Calculated properties

ωB97X-D3(BJ) gives gaseous WSCl4⁻ (doublet, anion of: tetrachlorosulfidotungsten) a Hirshfeld charge on the W atom of 0.35 e, a Hirshfeld charge on the S atom of -0.23 e, a Hirshfeld charge on each Cl atom of -0.28 e, a Hirshfeld spin population on the W atom of 0.84, a Hirshfeld spin population on the S atom of -0.06 and a Hirshfeld spin population on each Cl atom of 0.06. ωB97X-D3(BJ) gives gaseous WHF5⁻ (doublet, anion of: pentafluorohydridotungsten) a Hirshfeld charge on the W atom of 0.57 e, a Hirshfeld charge on the H atom of -0.18 e, a least positive Hirshfeld charge on one F atom of -0.34 e, a most positive Hirshfeld charge on one F atom of -0.23 e, a Hirshfeld spin population on the W atom of 0.81 and a Hirshfeld spin population on the H atom of 0.01. ωB97X-D3(BJ) gives gaseous WCl5(NH2)⁺ (doublet, cation of: amidopentachlorotungsten) a Hirshfeld charge on the W atom of 0.61 e, a least positive Hirshfeld charge on one Cl atom of -0.01 e, a most positive Hirshfeld charge on one Cl atom of 0.09 e, a Hirshfeld charge on the amido ligand of 0.31 e, a Hirshfeld spin population on the W atom of 0.00 and a lowest Hirshfeld spin population on one Cl atom of -0.01. ωB97X-D3(BJ) predicts that gaseous WHF5⁺ (doublet, rearranged, cation of: pentafluorohydridotungsten) has a Hirshfeld charge on the W atom of 1.11 e, a Hirshfeld charge on the H atom of 0.31 e, a least positive Hirshfeld charge on one F atom of -0.12 e, a most positive Hirshfeld charge on one F atom of -0.04 e, a Hirshfeld spin population on the W atom of 0.79 and a Hirshfeld spin population on the H atom of 0.00. ωB97X-D3(BJ) predicts that gaseous WPhF5 (name: pentafluoro(phenyl)tungsten) has a Hirshfeld charge on the W atom of 0.92 e, a Hirshfeld charge on the phenyl ligand of -0.03 e, a least positive Hirshfeld charge on one F atom of -0.20 e and a most positive Hirshfeld charge on one F atom of -0.17 e. ωB97X-D3(BJ) gives gaseous WCl5(NCMe) (name: (acetonitrile)pentachlorotungsten) a Hirshfeld charge on the W atom of 0.49 e, a least positive Hirshfeld charge on one Cl atom of -0.20 e, a most positive Hirshfeld charge on one Cl atom of -0.12 e, a Hirshfeld charge on the acetonitrile ligand of 0.27 e, a Hirshfeld spin population on the W atom of 0.74 and a lowest Hirshfeld spin population on one Cl atom of -0.01. ωB97X-D3(BJ) gives gaseous W(CO)2(NH3)⁺ (quartet, cation of: amminedicarbonyltungsten) a Hirshfeld charge on the W atom of 0.52 e, a least positive Hirshfeld charge on one carbonyl ligand of 0.04 e, a most positive Hirshfeld charge on one carbonyl ligand of 0.06 e, a Hirshfeld charge on the ammine ligand of 0.38 e, a Hirshfeld spin population on the W atom of 2.57 and a lowest Hirshfeld spin population on one carbonyl ligand of 0.19. ωB97X-D3(BJ) gives gaseous WH2⁻ (sextet, anion of: tungsten dihydride) a Hirshfeld charge on the W atom of -0.43 e, a Hirshfeld charge on each H atom of -0.28 e, a Hirshfeld spin population on the W atom of 4.86 and a Hirshfeld spin population on each H atom of 0.07. ωB97X-D3(BJ) predicts that gaseous WCl5(NCMe)⁻ (triplet, anion of: (acetonitrile)pentachlorotungsten) has a Hirshfeld charge on the W atom of 0.34 e, a least positive Hirshfeld charge on one Cl atom of -0.33 e, a most positive Hirshfeld charge on one Cl atom of -0.30 e, a Hirshfeld charge on the acetonitrile ligand of 0.17 e, a Hirshfeld spin population on the W atom of 1.49 and a lowest Hirshfeld spin population on one Cl atom of 0.07. ωB97X-D3(BJ) predicts that gaseous W(CO)3(N2)⁻ (doublet, anion of: tricarbonyl(dinitrogen)tungsten) has a Hirshfeld charge on the W atom of 0.11 e, a least positive Hirshfeld charge on one carbonyl ligand of -0.28 e, a most positive Hirshfeld charge on one carbonyl ligand of -0.27 e, a Hirshfeld charge on the dinitrogen ligand of -0.29 e, a Hirshfeld spin population on the W atom of 0.29 and a lowest Hirshfeld spin population on one carbonyl ligand of 0.00. ωB97X-D3(BJ) gives gaseous WCl4(NH2) (name: amidotetrachlorotungsten) a Hirshfeld charge on the W atom of 0.55 e, a least positive Hirshfeld charge on one Cl atom of -0.18 e, a most positive Hirshfeld charge on one Cl atom of -0.10 e, a Hirshfeld charge on the amido ligand of 0.02 e, a Hirshfeld spin population on the W atom of 0.77 and a lowest Hirshfeld spin population on one Cl atom of 0.01. ωB97X-D3(BJ) gives gaseous WCl⁺ (quintet, cation of: tungsten monochloride) a Hirshfeld charge on the W atom of 0.92 e, a Hirshfeld charge on the Cl atom of 0.08 e, a Hirshfeld spin population on the W atom of 3.91 and a Hirshfeld spin population on the Cl atom of 0.09.